Calculated properties

- gaseous Zn(EtCp)2, name: bis(ethylcyclopentadienyl)zinc: ωB97M-V//ωB97X-D3(BJ) (remark: not checked against measurements) vertical ionisation energy (VIE) 7.38 eV, adiabatic ionization energy (AIE) 7.02 eV, adiabatic electron affinity EA_ad (anion undergoes rearrangement) 0.38 eV, E(neutral) − E(anion) at the rearranged anion geometry 1.88 eV
- gas-phase reaction OsCp2 + HF → OsCpF + CpH: CCSD(T)//PBE0-D3(BJ) (remark: not checked against measurements) reaction enthalpy at 298 K 252.3 kJ mol⁻¹
- bare TiN(100), surface Ti atom (bonded to 5 N, and to O of the adsorbate; 0.1 Å above the adsorbate-free surface's top heavy atom; one of 2 alike) beside the adsorbed product of the step MoO2Cl* → MoO2* + Cl* (earlier: MoO2Cl2 dissociates at its bond to Cl), coverage 0.86 per nm²: r²SCAN on r²SCAN+rVV10 geometries (remark: the product may have lower forms) ground-state QTAIM charge of Ti 1.94 e, Bader charge on core-ionised Ti, counting the hole's positive charge 1.56 e
- reaction O2* → 2 O* on Ru(0001) precovered with 1.3 chd per nm², 1.59 nm² cell, chd: 1,3-cyclohexadiene: optB88-vdW//rev-vdW-DF2 (remark: the same calculation in rev-vdW-DF2 missed its lab check on clean surfaces' barriers; the search may have missed a lower arrangement of the layer; any barrier to entering the layer is left out; the saddle is mainly another motion than the bond's breaking) apparent activation energy relative to the gas-phase reactant -2.38 eV
- hydrogen-passivated germanium (001) surface with 2×1 periodicity, reaction H(g) + H* → H2(g) (abstraction by a radical) at a surface Ge atom, 2.56 nm² supercell: rev-vdW-DF2//r²SCAN+rVV10 (remark: not checked against measurements) ΔE_rxn from the separated reactants to the separated products -1.70 eV, reaction energy from separated reactants to adsorbed products, before desorption -1.73 eV, ΔE_des of the gaseous product 0.04 eV
- hydroxylated monoclinic HfO2(-111), with 2.3 terminal OH and 2.3 bridging OH per nm², etch step *Hf + *OH + HF(g) → *Hf-F + H2O(g) (HF turning OH into H2O), 1.31 nm² cell: r²SCAN+rVV10 (remark: not checked against measurements) adsorption energy before reaction (negative if bound) -0.62 eV, ΔE_rxn (separated reactants → separated products) -0.41 eV, lowest reaction energy found among the sites, separated reactants to separated products -0.56 eV, reaction energy from the separated reactants to the adsorbed products, before desorption -1.62 eV
- CH3NCH2 on the Si-terminated C49-TiSi2(021) surface (a < c < b): detailed balance with unit sticking on r²SCAN+rVV10//rev-vdW-DF2 (remark: the same calculation in rev-vdW-DF2 missed its lab check on binding energies) base-10 logarithm of the desorption rate constant in s⁻¹ at 200 °C -1.1, base-10 logarithm of the desorption rate constant in s⁻¹ at 300 °C 2.2, base-10 logarithm of the desorption rate constant in s⁻¹ at 400 °C 4.5
- AlP [F-43m], Sc on Al's site at the intrinsic stacking fault on (111), charge 0: r²SCAN (VASP) scandium Bader net charge at the nearest site to the fault plane 1.7 e, closest scandium–phosphorus contact at the position nearest the plane of the fault 2.525 angstrom, off-site shift Δr(Sc) at the site closest to the fault 0.07 angstrom, Bader charge on Sc in the bulk-like region far from the fault 1.7 e, distance from Sc to its nearest P neighbor in the bulk-like region far from the fault 2.522 angstrom, off-center displacement of Sc far from the fault 0.01 angstrom